PBEsol on HSE06 geometries predicts that Fe on Ga's site next to Sc on Ga's site in wurtzite GaN [P63mc] (charge 0, spin 5/2, about C1 symmetry, nucleus: Ga with 4 N at 1.94 to 1.95 Å, 3.21 Å from the atom with the most spin) (remark: the isotropic part lacks core polarization) has an isotropic hf interaction constant a of ⁶⁹Ga of 10.7 MHz and an axial hyperfine coupling constant b of ⁶⁹Ga (with A∥ = a + 2b) of 1.26 MHz.
PBEsol on HSE06 geometries predicts that the lithium-hydrogen pair (Li_Ga–H_i) in β-Ga2O3 [C2/m] (charge 0, spin 1/2, on the Ga site with 4 O at a mean 1.84 Å, about C1 symmetry, nucleus: Ga with 4 O at 1.82 to 1.89 Å, 1.89 Å from the atom with the most spin) (remark: the isotropic part lacks core polarization) has an isotropic hf interaction constant a of ⁶⁹Ga of -66.5 MHz and an axial hyperfine coupling constant b of ⁶⁹Ga (with A∥ = a + 2b) of 1.38 MHz.